Computed values

| crystal | symmetry | system | method | remark | result |
|---|---|---|---|---|---|
| BaCuAs | P213 | (001)-oriented surface, 9.9 Å thick layer | r²SCAN | - | EA 1.8 eV |
| TiRh2Sn | I4/mmm | neutral vacancy on the rhodium sublattice (VRh), supercell size: 32 atoms | HSE06 | doubtful: the average over energy may be far from the value at the Fermi level itself, and can even change the other way | density of states N(E) averaged over approximately EF ± 0.4 eV 0.218 states/eV per atom |
| Ru4IrCo5 | P3m1 | - | PBEsol | - | bulk modulus B 282 GPa |
| Sc4NiIn3 | P4/mmm | - | r²SCAN | - | a-axis length 3.196 Å; c-axis length 16.19 Å |
| ordered LaPd2Sn1.5Ge0.5 | C222 | tin-site magnesium (MgSn) (4-fold site), 1 out of 9 | HSE06 | - | ΔE_sub 0.1 eV |
| Co8Pt3 | C2/m | - | PBEsol | without LO-TO splitting | highest-frequency Γ mode without LO–TO splitting 250 cm⁻¹ |
| IrSbTe | P213 | - | LDA | - | enthalpy of formation -0.3 eV atom⁻¹ |
| GaB3N4 | P-43m | - | PBEsol+D3 | - | electron band mass 0.53 mₑ |
| Li2CdSiTe3Se | Cm | - | HSE06 | - | enthalpy of formation -0.7 eV atom⁻¹ |
| ordered Si0.5Ge0.375Sn0.125 | Cmm2 | neutral vacancy on the germanium sublattice (VGe) (next to 1 Ge, 2 Si and 1 Sn), 32-atom supercell, elemental reference states | PBEsol | - | defect formation energy 2.1 eV |
| Ba2AuCu | Amm2 | (010)-oriented surface, 11.3 Å thick layer | HSE03 | doubtful: it includes the strain energy of another functional's geometry | specific surface energy 0.5 J m-2 |
| Ti4AgC3 | P63/mmc | silver-site copper (CuAg), 16.7% Cu substitution | LDA | - | density of states N(E) averaged over approximately EF ± 0.4 eV 0.481 states/eV per atom |